DFT results

When an O vacancy holding one H in amorphous InGaZnO4 of low density (5.24 g/cm³) (charge 0, with H bonded to Zn at 1.71 Å, Zn at 1.73 Å, and 2.89 Å from the nearest O) is calculated with r²SCAN (remark: a learned potential made the glass), the Bader charge of H is -0.46 e.